Formula; Space group; Case; Theory; Remark; Surface energy per unit area [J/m^2]
PbSi5C6; P31m; (10-10) surface, 9.6 Å film; SevenNet-l3i5+D3(BJ) (machine-learned potential); -; 2.95
Hg2 Se1 Te2 Zn1; Imm2; (100) face, thickness t = 6.6 Å; PET-MAD-S 1.6 (machine-learned potential); -; 0.25
Mo3 N4 Ta1; P-3m1; (10-10) face, thickness t = 7.4 Å; r2SCAN; -; 2.29
Ba1 Sr1; Cmmm; (010) face, thickness t = 10.1 Å; revPBE+D3(BJ); doubtful: it includes the strain energy of another functional's geometry; 0.46
IrCoSi2; P21; (100) surface, 4.6 Å film; PBEsol; -; 1.80
Cu1 Ni1 Ti1; I4mm; (110) face, thickness t = 4.4 Å; EAM (force field); -; 1.62
hexagonal VSi2; -; (0001) face, thickness t = 6.4 Å; PW91; doubtful: it includes the strain energy of another functional's geometry; 2.08
D022 TiAl3; I4/mmm; (100) face, thickness t = 9.5 Å; EAM (force field); -; 0.96
Cd5 S3 Se2; I-4m2; (100) face, thickness t = 4.2 Å; r2SCAN; -; 0.35
InAl2Sb3; I-4m2; (100) surface, 11.1 Å film; r2SCAN+D4; doubtful: it includes the strain energy of another functional's geometry; 0.65
Pb3 S2 Se1; P-3m1; (11-20) face, thickness t = 6.3 Å; WC; doubtful: it includes the strain energy of another functional's geometry; 0.62
Al1 Ga1 P2; P-4m2; (100) face, thickness t = 17.5 Å; PBEsol+D3; doubtful: it includes the strain energy of another functional's geometry; 1.10
CoSe; P63/mmc; (11-20) surface, 8.9 Å film; PBE; doubtful: it includes the strain energy of another functional's geometry; 0.41
Ni1 Pt3 Si4; P2_1/m; (010) face, thickness t = 7.1 Å; MACE-MPA-0 (machine-learned potential); -; 1.49
Al4 Ge1 O8; C2/m; (001) face, thickness t = 15.2 Å; MACE-MPA-0 (machine-learned potential); -; 1.27
Co1 Ni1 Si2; Pmc2_1; (010) face, thickness t = 11.7 Å; r2SCAN; doubtful: it includes the strain energy of another functional's geometry; 3.20